Computed values

BP [P-6m2] by GFN1-xTB (tight binding) => DOS near EF (about ±0.2 eV) 0.416 states/eV per atom, mean carrier speed at the Fermi energy 10.18 10⁵ m/s, ΔE relative to the ZB phase 1162 meV atom⁻¹
Ag, -0.75% equibiaxial strain in (001) by SCC-DFTB (tight binding) => DOS near EF (about ±0.2 eV) 0.338 states/eV per atom, mean carrier speed at the Fermi energy 11.64 10⁵ m/s
rock-salt ZrC [Fm-3m] by RPBE+SOC => DOS near EF (about ±0.2 eV) 0.146 states/eV per atom
W2PtAl5 [P4/mmm] by r2SCAN+rVV10 => DOS near EF (about ±0.2 eV) 0.513 states/eV per atom
RuMoN [I-4m2] by PBEsol => DOS near EF (about ±0.2 eV) 0.778 states/eV per atom, isotropically averaged Drude plasma energy 4.173 eV, basal-plane Drude plasma energy ħω_p 4.226 eV, Drude plasma energy ħω_p along the c axis 4.066 eV, bulk resistivity × MFP, directional mean 9.216 10⁻¹⁶ Ω m², ρ0λ within the basal plane 8.959 10⁻¹⁶ Ω m²
Ca3SiN [Pm-3m], on the lattice of Ca3GeN by r2SCAN => DOS near EF (about ±0.2 eV) 0.731 states/eV per atom
hcp Cd, shear strain of +4.5% between the [0001] and [11-20] directions by PBEsol => DOS near EF (about ±0.2 eV) 0.250 states/eV per atom, mean carrier speed at the Fermi energy 12.93 10⁵ m/s, isotropically averaged Drude plasma energy 8.216 eV, bulk resistivity × MFP, directional mean 10.82 10⁻¹⁶ Ω m², E(ε) − E(0) 1.590 meV atom⁻¹, τ_shear 0.598 GPa
MoSiC2 [P-4m2] by r2SCAN+SOC => DOS near EF (about ±0.2 eV) 0.506 states/eV per atom